Calculated properties

r2SCAN+rVV10 run on CuBr(110), top Cu atom (originally bonded to 3 Br) carrying 2 NH3, cell area 1.78 nm² (remark: a state is an ion pair, not a neutral adsorbed molecule; the whole slab distorted, so it may not be the real surface) finished: Bader charge q of the copper atom = 0.56 e, total Bader charge of the ligands = 0.27 e, Δz(Cu), outward positive = 1.96 Å, residual coordination number of the Cu atom to the surface = 0